With LDA, we obtain for the (010) surface plane of SnGe (space group P21/m, no. 11) (H-terminated 6.6 Å slab) an ionization energy of 4.7 eV. With GFN1-xTB (tight binding), we obtain for a 2D sheet of MoSSe a calculated energy gap of 1.2 eV. With PBE, we obtain for a neutral Ta vacancy in ZrTaCN (space group P3m1) (36-atom cell, from the pure elements) a formation energy E_f of 5.2 eV. Calculations on a film with its surfaces parallel to the (10-10) planes of silver (Ag) (t ≈ 10 Å, outermost Ag atoms replaced with Au) with PBE yield a density of states N(E) averaged over approximately E_F ± 0.2 eV of 0.277 states/eV per atom. Calculations on ScZrCu2Si4 (space group P4mm, no. 99) with PBE yield a volume per atom of 16 Å³ per atom. With PBEsol, we obtain for Al2B3As3P2 (space group Cm, no. 8) a volume per atom of 16 Å³ per atom. Calculations on a sheet of CrCl3 with PBE (remark: doubtful: it includes the strain energy of another functional's geometry) yield a ΔH_f of -1.2 eV atom⁻¹. With r2SCAN+SOC, we obtain for Bi substituting for Sn (next to 4 Ge) in Sn2Ge5Si (space group R3m) (25% Bi) a density of states N(E) averaged over approximately E_F ± 0.4 eV of 0.206 states/eV per atom. With rVV10, we obtain for B1 zirconium nitride a density of states N(E) averaged over approximately E_F ± 0.2 eV of 0.340 states/eV per atom and an average band velocity magnitude at E_F of 9.986 10⁵ m/s. Calculations on ScSnSbTe4 (space group R3m, no. 160) with vdW-DF2 yield a hole conductivity effective mass (directional harmonic mean) of 0.241 m_0. With PBE+D4, we obtain for Ba2CaNBi (space group P4/mmm, no. 123) a volume per atom of 31 Å³ per atom. Calculations on a film with its surfaces parallel to the (001) planes of iron monoboride (FeB) (ca. 7 Å thick) with PBE yield a lattice constant a of 2.892 angstrom, a b of 7.526 angstrom, an average nearest-neighbour interatomic distance of 1.940 angstrom and a separation of the outermost nuclei along the surface normal of 5.808 angstrom.